Simulation summary

Within r2SCAN, AlAuHf in P$\bar{6}$m2 is found to have a volume of 18.2 Å3/atom.